Computed values

We ran r²SCAN+rVV10 on PuP2S6 (space group P42/m) and found that its net magnetization is 0.00 μB/atom.
We ran r²SCAN+U on tetragonal Rb3WF7 (space group P4/mbm) and found that its net magnetization is 0.18 μB/atom.
We ran r²SCAN+U+rVV10 on monoclinic Cu2RhBr6 (space group C2/m) and found that its net magnetization is 0.11 μB/atom.
We ran r²SCAN on Ra3Os2O9 (space group R-3m) and found that its net magnetization is 0.00 μB/atom.
When tetragonal BaSr2Ga (space group P4/mmm) is calculated with r²SCAN, the net magnetization is 0.00 μB/atom.
We ran r²SCAN+U on cubic AgCu3Pd4O12 (space group Im-3) and found that its net magnetization is 0.00 μB/atom.
We ran r²SCAN+U on LiMn(CO3)(SO4) (space group P21) and found that its net magnetization is 0.00 μB/atom.
We ran r²SCAN+U+rVV10 on orthorhombic Tl3V2Cl7 (space group Cmmm) and found that its net magnetization is 0.00 μB/atom.
We ran r²SCAN on triclinic Sr16Cu8O16(BO3)(CO3)7 (space group P1) and found that its net magnetization is 0.00 μB/atom.
We ran r²SCAN on Fe2GeS4 (space group Pnma) and found that its net magnetization is 0.00 μB/atom.
When monoclinic Y6Ga2S (space group P2_1/c) is calculated with r²SCAN, the net magnetization is 0.33 μB/atom.
When monoclinic NiICl4 (space group C2/c) is calculated with r²SCAN+U+rVV10, the net magnetization is 0.17 μB/atom.